Computed values

Task: estimate the GGA-PBEsol result for Cu self-diffusion along the Σ19 (331)[1-10] symmetric tilt grain boundary in fcc Cu (remark: the same calculation in r2SCAN missed its lab check).
Answer: migration barrier of the Cu vacancy (along [1-10]) 0.31 eV, migration barrier of the Cu vacancy (along [11-6]) 0.36 eV, migration barrier of the Cu self-interstitial (along [1-10]) 0.36 eV and migration barrier of the Cu self-interstitial (along [11-6]) 0.51 eV